With HSE06, we obtain for rhombohedral K2BaSnI6 [#146] (+1.6% uniaxial strain along [11-20]) a mean transverse normal strain of -0.661 %.